First-principles data

Within SevenNet-0 (machine-learned potential), neutral Hᵢ in GaRh₅S₈ (space group F222) (28-atom supercell, elemental reference states) (remark: doubtful) is found to have a formation enthalpy of 0.26 eV.
Within HSE06, neutral Va_Ga (5-fold site) in Ga₁₂FeY₄ (space group Im-3m) (34-atom supercell, elemental reference states) (remark: doubtful: it includes the strain energy of another functional's geometry) is found to have a formation enthalpy of 1.41 eV.
Neutral Va_As in Ni₂AgAsO₆ (space group R3) (40-atom supercell, elemental reference states) was studied in r²SCAN+rVV10, where its formation enthalpy equals 7.51 eV.
A neutral In vacancy in InGa2AlSb4 (space group I-4) (32-atom cell, from the pure elements) was studied in PBEsol, where its formation enthalpy equals 2.20 eV.
Neutral Va_V (site 3 of 3) in V₃Nb₂TiN₆ (space group P1) (36-atom supercell, elemental reference states) was studied in MS1 (remark: doubtful: it includes the strain energy of another functional's geometry), where its formation enthalpy equals -0.22 eV.
A neutral Sc vacancy in ScMnAlS4 (space group Imma) (28-atom cell, from the pure elements) was studied in r2SCAN, where its formation enthalpy equals 7.34 eV.
Within HSE06, a neutral O vacancy (site 1 of 5) in AgBiW2O8 (space group C2/m) (24-atom cell, from the pure elements) (remark: doubtful: it includes the strain energy of another functional's geometry) is found to have a formation enthalpy of 4.20 eV.
Neutral Oᵢ in Lu₂O₂S (space group P-3m1) (30-atom supercell, elemental reference states) was studied in MACE-MPA-0 (machine-learned potential), where its formation enthalpy equals -0.59 eV.
Within PBEsol, neutral Va_N in Zr₃MgN (space group Pm-3m) (35-atom supercell, elemental reference states) is found to have a formation enthalpy of 4.69 eV.
Within PBEsol, neutral Sb_As in In₃As₂Sb (space group P-3m1) (24-atom supercell, elemental reference states) is found to have a formation enthalpy of 0.30 eV.
A neutral Te vacancy in KAcSeTe (space group R3m) (28-atom cell, from the pure elements) was studied in SevenNet-0 (machine-learned potential), where its formation enthalpy equals 2.36 eV.
Within LDA, a neutral Te vacancy (6-fold site) in La4Te7 (space group Cmm2) (33-atom cell, La-rich) (remark: doubtful: it includes the strain energy of another functional's geometry) is found to have a formation enthalpy of -0.67 eV.